According to v2-sregTM, a (110) film of InPt2Sc (~7 Å thick, outermost In replaced by Al) (remark: doubtful) has a density of states within about 0.2 eV of the Fermi level of 0.362 states/eV per atom. According to WC, NSc2Sn2Ti2 (space group I4/mmm, tetragonal) has a density of states within about 0.2 eV of the Fermi level of 0.748 states/eV per atom. According to r2SCAN meta-GGA, a sheet of GeNi5S2 (space group I4/mmm, tetragonal) (number of layers: 2) has a density of states within about 0.2 eV of the Fermi level of 0.604 states/eV per atom. At the DFT (PBEsol) level, the (110) surface of ScNbP (space group Pnma) (9.4 Å film) shows a density of states within about 0.2 eV of the Fermi level of 0.672 states/eV per atom. At the DFT (PBEsol) level, Ag4Sn (space group I4/m, tetragonal) shows a density of states within about 0.2 eV of the Fermi level of 0.259 states/eV per atom. At the r2SCAN+D3(BJ) level, the AgCaPdSi2 (100) surface (space group I-4m2, tetragonal) (film thickness 4.2 Å) (remark: doubtful) shows a density of states within about 0.2 eV of the Fermi level of 0.396 states/eV per atom. At the r2SCAN meta-GGA level, a (100)-oriented surface of Bi2CuO4 (copper bismuth oxide) (space group I4/mmm, tetragonal) (film thickness 7.8 Å) shows a density of states within about 0.2 eV of the Fermi level of 0.351 states/eV per atom. According to DFT (PBEsol), the Cu2PdTi2Zn2 (10-11) surface (space group R-3m, rhombohedral) (film thickness 10.8 Å) has a density of states within about 0.2 eV of the Fermi level of 0.801 states/eV per atom and a largest spin moment on one atom of 0.467 μB. According to r2SCAN meta-GGA, the (11-20) surface of SrNiCuSi (space group R3m) (10.1 Å film) has a density of states within about 0.2 eV of the Fermi level of 0.591 states/eV per atom. According to HSE06 hybrid DFT, dhcp iron monohydride has a density of states within about 0.2 eV of the Fermi level of 0.183 states/eV per atom, a spin polarisation near the Fermi level of -58.95 % and a largest spin moment on one atom of 2.877 μB. At the AM05 level, the (100) surface of CoPtCu2 (space group I4/mmm) (5.5 Å film) shows a density of states within about 0.2 eV of the Fermi level of 1.543 states/eV per atom, a spin polarisation near the Fermi level of -79.04 % and a largest spin moment on one atom of 1.950 μB. According to optPBE-vdW, AuCNb2 (space group R3m, rhombohedral) has a density of states within about 0.2 eV of the Fermi level of 0.696 states/eV per atom and a mean Fermi velocity of 3.765 10⁵ m/s.